DFT results

r2SCAN gives ordered Ba<sub>3</sub>Sn<sub>0.5</sub>Ge<sub>0.5</sub>O (space group Pmma) (2:2 superlattice) an avg. distance from Ge to its 12 NNs of 3.807 Å.

r2SCAN gives ordered Cu<sub>3</sub>Si<sub>0.5</sub>Ge<sub>0.5</sub> (space group P2<sub>1</sub>/m) (2:2 superlattice) an avg. distance from Ge to its 12 NNs of 2.583 Å and an avg. distance from Si to its 12 NNs of 2.555 Å.